Calculations on SrBaP2Se6 in P21 with HSE06 yield a calculated least direct gap of 3.19 eV. With r2SCAN, we obtain for VKBr2F in Pnma a calculated least direct gap of 2.17 eV. With HSEsol, we obtain for Cs4Sb2I3Cl9 in P4mm a calculated least direct gap of 0.76 eV, a calculated band gap with spin-orbit coupling of 0.63 eV, a density of 3.90 g/cm³ and an energy above competing phases of 32 meV/atom. Calculations on BiGeTe3 in P21/c with r2SCAN+D4 yield a calculated least direct gap of 1.01 eV.